Calculated properties

Calculations on NaTmS2(10-14) (R-3m) covered by Ni(100) (Fm-3m) with r2SCAN+rVV10 (remark: this method failed a lab check: work of separation) yield an interface separation energy of 1.65 J m-2.
With r2SCAN+rVV10 with HSE06 band edges, we obtain for Sc2Si2O7(110) (C2/m) with an Al(110) (Fm-3m) overlayer (remark: this method failed a lab check: a barrier's change between two metals on one substrate) a φBn of 1.05 eV and a φBp of 5.33 eV.
Calculations on α-NaFeO2-type SrHfN2 (space group R-3m) with DD-r2SCANH with spin-orbit coupling yield a calculated band gap Eg of 1.23 eV.
Calculations on monolayer HfS2 stacked on monolayer ZrSe2 with r2SCAN+rVV10 with HSE06 band edges (remark: this method failed a lab check: barrier for holes) yield a valence band discontinuity ΔEv (positive if higher in ZrSe2) of 0.873 eV.
Calculations on SrTiO3(100) (Pm-3m) covered by CoSi(100) (P213) with r2SCAN+rVV10 (remark: this method failed a lab check: work of separation) yield an interface separation energy of 1.53 J m-2.
With r2SCAN+rVV10, we obtain for Mn2Au(001) (I4/mmm) covered by In(110) (I4/mmm), lattice match 2 an interface separation energy of 2.36 J m-2, a shortest film–substrate distance of 2.93 Å and a work function difference (In minus Mn2Au) of -0.662 eV.
Calculations on Ca5P3O12F(11-20) (P63/m) covered by Gd3GaO6(110) (Cmc21) with r2SCAN+rVV10 yield an interface separation energy of 1.56 J m-2, a shortest film–substrate distance of 2.27 Å and an interface dipole Δ of 0.154 eV.
With r2SCAN meta-GGA, we obtain for Sc in the Cu matrix (T = 600 K) a grain boundary segregation free energy of -0.830 eV, a grain boundary segregation energy for the lowest-energy site of -0.983 eV and a solute misfit volume of 9.34 Å3.
Calculations on Fd-3m TiW(111) [bcc (111)] on R-3m RbHoS2(0001), fit 2 with r2SCAN+rVV10 (remark: this method failed a lab check: work of separation) yield an interface separation energy of 0.300 J m-2.
With r2SCAN+rVV10, we obtain for Sr2Sn(001) (Pnma) covered by Ag(111) (Fm-3m), lattice match 4 (remark: this method failed a lab check: work of separation) an interface separation energy of 1.34 J m-2.
With r2SCAN+rVV10, we obtain for P21/c MoO2(10-1) on P42/mnm Bi2MgO6(101) a shortest film–substrate distance of 1.68 Å and an interface dipole Δ of 0.234 eV.
Calculations on Pm-3m HoRh(111) on I41/amd Mg2NF(100), fit 2 with r2SCAN+rVV10 with HSE06 band edges (remark: this method failed a lab check: a barrier's change between two metals on one substrate; 4f levels left out) yield a φBn of 1.19 eV and a φBp of 2.48 eV.